First-principles data

When the (110) BiAgSr surface (space group F-43m) (5.0 Å thick) is calculated with HSE06, the VBM depth below vacuum is 3.55 eV.

We ran HSE06 on the (010) Zn2CdTe3 surface (space group Imm2) (19.7 Å thick) and found that its VBM depth below vacuum is 5.71 eV.

We ran r2SCAN+rVV10 on the (100) GaInPSb surface (space group Pmm2) (18.9 Å thick) and found that its VBM depth below vacuum is 4.64 eV.

When a sheet of MoTe2 (space group P-6m2) (1 layer) is calculated with TASK, the VBM depth below vacuum is 4.80 eV. Experimentally, MoTe2 (P63/mmc) has an ionisation energy of 4.9 eV ((0001) face, photoemission).

We ran HSE06 on a neutral Mg vacancy in a sheet of Mg2MnI6 (36-atom cell) and found that its VBM depth below vacuum is 6.44 eV.

We ran r2SCAN on the (11-20) UKF6 surface (space group R-3) (7.7 Å thick) and found that its VBM depth below vacuum is 7.09 eV.

We ran r2SCAN on the (11-20) AuSr2N surface (space group R3m) (3.8 Å thick) and found that its VBM depth below vacuum is 2.68 eV.

When the (11-20) CdPb2SeTe2 surface (space group P3m1) (6.6 Å thick) is calculated with MS1, the VBM depth below vacuum is 4.95 eV.

When a 2D slab of ordered W0.5Mo0.5S2 (space group Cmm2) (4 monolayers) is calculated with rVV10, the VBM depth below vacuum is 5.39 eV.

When the (100) surface of SrTe2 (space group I4/mcm) (3.5 Å film) is calculated with r2SCAN, the VBM depth below vacuum is 4.74 eV.

We ran r2SCAN on a (100) film of KAuBr3 (about 11 Å thick (on the ordered crystal's own axes), with I for the outermost Br) and found that its VBM depth below vacuum is 5.56 eV.

We ran HSE12 on the (110) TaRb3Se2Po2 surface (space group Fmm2) (21.2 Å thick) and found that its VBM depth below vacuum is 5.35 eV.

We ran sX-LDA on the (110) calcium pyroniobate surface (space group C2/m) (10.9 Å thick) and found that its VBM depth below vacuum is 7.96 eV.

We ran HSEsol on a 2D slab of Mn2MgO8 (space group P-3m1) (2 monolayers) and found that its VBM depth below vacuum is 9.44 eV.

We ran mTASK on the (010) AuSrSbTe3 surface (space group P2_1/m) (8.8 Å thick) and found that its VBM depth below vacuum is 4.51 eV.

We ran rMS-RPBEl on a sheet of AlOCl (space group Pca21) (2 layers) and found that its VBM depth below vacuum is 8.16 eV.

When the (010) SnAu2BaS4 surface (space group I222) (11.5 Å thick) is calculated with r2SCAN+SOC, the VBM depth below vacuum is 6.13 eV.

We ran PBEsol on the (11-20) Ag2CaS2 surface (space group P-3m1) (6.2 Å thick) and found that its VBM depth below vacuum is 4.67 eV.

When the (101) Cs2TeI4 surface (space group I4/mmm) (12.9 Å thick) is calculated with WC, the VBM depth below vacuum is 4.88 eV.

We ran PBEsol on the (100) surface of RhAsP (space group P21) (16.2 Å film) and found that its VBM depth below vacuum is 5.20 eV.

When a (11-20)-oriented slab of In4NP3 (thickness ≈ 10 Å, As substituted for the outermost P) is calculated with PBEsol, the VBM depth below vacuum is 5.04 eV.

We ran HISS+SOC on a sheet of WReS4 and found that its VBM depth below vacuum is 6.39 eV.

When a (010)-oriented slab of scandium aluminate (~8 Å thick, indexed on the ordered crystal's axes, outermost Sc replaced by In) is calculated with PBEsol, the VBM depth below vacuum is 5.69 eV.

When a sheet of orthorhombic SiP2 (space group Pnma) (1 layer) is calculated with PBEsol+D3(BJ), the VBM depth below vacuum is 5.67 eV.

We ran r2SCAN on the (11-20) InSiO3 surface (space group P-31m) (9.5 Å thick) and found that its VBM depth below vacuum is 7.43 eV.

When the (010) surface of Mg2GeO4 (space group Pbam) (18.0 Å film) is calculated with HSE06, the VBM depth below vacuum is 7.55 eV.

We ran BEEF-vdW on the (110) surface of CaV2O6 (space group C2/c) (14.0 Å film) and found that its VBM depth below vacuum is 7.09 eV.

We ran PBEsol+D3 on a 2D slab of ordered SnS0.5Se1.5 (space group Cm) (layer count 1) (remark: doubtful) and found that its VBM depth below vacuum is 6.11 eV.

We ran PBEsol on the (010) Hg3Cd2S3Se2 surface (space group Imm2) (8.5 Å thick) and found that its VBM depth below vacuum is 5.52 eV.

We ran HSE06 on a (110)-oriented slab of TiNaCs2Br6 (thickness ≈ 8 Å, Cl substituted for the outermost Br) and found that its VBM depth below vacuum is 5.81 eV.

We ran HSE06@PBE on the (11-20) surface of Li2S (space group P63/mmc) (3.9 Å film) and found that its VBM depth below vacuum is 5.39 eV.

When the (001) calcium diselenite surface (space group C2/c) (13.4 Å thick) is calculated with r2SCAN+D3(BJ), the VBM depth below vacuum is 6.76 eV.